AuCl$_4$In (C2/m) was studied in PBE+D3(BJ), where its V/N equals 26.0 Å^3/atom.

ordered MgS$_{0.5}$Se$_{0.5}$ (F-43m) was studied in DFT (PBE), where its V/N equals 24.9 Å^3/atom.

AlAsPTl (P3m1) was studied in MACE-MPA-0 (machine-learned potential), where its V/N equals 25.3 Å^3/atom.

CuNi (I4$_1$/amd) (+2.25% isotropic strain within the (001) plane) was studied in MACE-MPA-0 (machine-learned potential), where its V/N equals 11.5 Å^3/atom.